When YPaPt4 [P4/mmm] is calculated with r²SCAN, the cell volume per atom is 19 A^3/atom.
We ran AMSET in r2SCAN on r-BS [R3̄m] (temperature: 300, carriers: holes, doping: 19) and found that its thermoelectric power from AMSET for 10¹⁹ holes/cm³ at 300 K is 301 μV/K.
When Hf₂SrRaO₆ [Cmcm] is calculated with r²SCAN, the formation enthalpy is -3.6 eV/atom.
When Pb2MgZnTe4 [P3m1] is calculated with r2SCAN+rVV10, the density is 6.32 g/cm3, the decomposition energy (negative if stable) is 66 meV atom⁻¹ and the cohesive energy is 3.03 eV/atom.
We ran LDA on Ta4NiC [P4/mcc] and found that its magnetic moment per atom is 0.0 μB per atom.
When Pb₂NaSbTe₄ [Cm] is calculated with r2SCAN+rVV10, the formation enthalpy is -0.5 eV/atom.
We ran r²SCAN on schiavinatoite (NbBO₄) and found that its lattice contribution to the thermal conductivity at 300 K, maximized over direction (Boltzmann equation, r2SCAN functional) is 45.77 W/mK, its phonon mean free path at 50% cumulative lattice thermal conductivity at 300 K (BTE, r2SCAN) is 109.3 nm, its isotopically pure average lattice thermal conductivity at 300 K (r2SCAN, BTE) is 38.45 W/mK and its four-phonon scattering fraction for heat-carrying modes at 300 K from the Boltzmann transport equation with r2SCAN is 2 %.
When LaFrO₂ [P3₁21] is calculated with HSE06 (remark: without LO-TO splitting), the maximum zone-center phonon frequency (no LO-TO splitting) is 623 cm⁻¹.
We ran r²SCAN on B2 ScRh [Pm-3m] and found that its magnetic moment per atom is 0.0 μB per atom.
When Sr₂H₃Br [P3̄m1] is calculated with r2SCAN, of the electrons alone, at long wavelengths, the index of refraction is 1.972 and the birefringence δ is 0.075.
We ran phonons alone in r2SCAN, at 300 K on In₄Pt₂Li [P4/mmm] and found that its electron MFP at 300 K from r²SCAN is 15.0 nm.
When ThTl₂Cl₆ [R3̄] is calculated with r2SCAN+rVV10, the magnetic moment per atom is 0.0 μB per atom.
When BaHAt [P6̄m2] is calculated with r2SCAN+rVV10, the magnetic moment per atom is 0.0 μB per atom.
We ran r2SCAN+rVV10 on AlHgAu₇Cu₂O₂ [P3m1] and found that its density is 15.12 g/cm3, its cohesive energy is 4.14 eV/atom and its DOS at the Fermi level is 0.211 per eV per atom.
We ran PBE on Sn₂In₂Pd [P4bm] and found that its cell volume per atom is 24 A^3/atom.
We ran HSE06 on MoLi₄O₅ [P1̄] and found that its calculated bandgap energy is 4.3 eV.